First-principles data

Task: estimate the DFT (r2SCAN) result for rhombohedral Mg2NBr (R3m).
Answer: calculated density 3.801 g cm⁻³, ⟨dNN⟩ 2.331 Å, a 3.355 Å, unit-cell parameter c 19.16 Å and average distance from the Mg site to its 3 nearest neighbors 2.181 Å